First-principles data

α-quartz SiO2(0001) at an F density of 9.7 per nm², etch step (*O)SiF3 + Cl(g) → *O• + SiClF3(g) (Cl• breaking the last Si-O back bond, from the Si side; once the site has reacted with 1 HF), 1.44 nm² supercell by RPBE//r²SCAN+rVV10 (remark: not checked against measurements; without the halogen atom's spin-orbit coupling) => adsorption energy before reaction (negative if bound) 0.09 eV, reaction energy (from the separated reactants to the separated products) 0.45 eV, reaction energy (from the separated reactants to the adsorbed products, before desorption) 0.70 eV